{"compound": "the sublimation 1/2 Al2(C11H23NO3)2(Me)2(s) → AlC12H26NO3(g) (C11H23NO3 has SMILES COCCN(CC(C)(C)[O-])CC(C)(C)[O-])", "system": "molecular crystal, space group P-1, 1 formula unit per primitive cell", "method": "rev-vdW-DF2", "remark": "this method missed its lab check on differences between like compounds", "ZPE(gas) − ZPE(crystal) [kJ/mol]": -7.8}
{"compound": "sublimation 1/2 Os2(C5H4Me)2(CO)4(s) → OsC8H7O2(g)", "system": "molecular crystal, space group P21/c, Z = 2 in the primitive cell, hypothetical structure based on the Ru analogue", "method": "rev-vdW-DF2", "remark": "this method missed its lab check on differences between like compounds", "ZPE(gas) − ZPE(crystal) [kJ/mol]": -4.5}
{"compound": "solid Fe(C8H7F3NOS)2 (C8H7F3NOS has SMILES Cc1nc(C=C([O-])C(F)(F)F)sc1C)", "system": "molecular crystal, space group C2/c, Z = 4 in the primitive cell", "method": "rev-vdW-DF2", "remark": "this method missed its lab check on differences between like compounds", "ZPE(gas) − ZPE(crystal) [kJ/mol]": -4.3}